{"formula": "MnCuP", "sg": "P6̄2m", "case": "(202̄1) face", "xc": "r²SCAN", "specific surface energy [J m-2]": 0.96}
{"formula": "C21N", "sg": "P-1", "xc": "r2SCAN+rVV10", "net magnetization [μB per atom]": 0.00}
{"formula": "MnCuZnP₂", "sg": "P4₂/nmc", "xc": "r2SCAN+rVV10", "highest magnetic moment on any atom [Bohr magnetons]": 3.51, "J_s [T]": 0.00, "magnitude of the spin polarisation of the Fermi-level density of states [%]": 0.00, "energy gain of the FM state over the most stable alternative spin configuration [meV per magnetic atom]": -27}
{"formula": "NiTi₂Te₅", "sg": "Pm", "xc": "r2SCAN+rVV10", "theoretical density [g/cm^3]": 6.43, "formation energy ΔE_cp relative to the most competing phases [meV atom⁻¹]": 10, "atomization energy per atom [eV/atom]": 4.08, "D(E_F) [per eV per atom]": 0.39}